* tetragonal CuAl2 in No. 140, Si_Al center: DFT-r2SCAN (remark: not checked against measurements) solution energy of Si relative to bulk Si and bulk Al 0.53 eV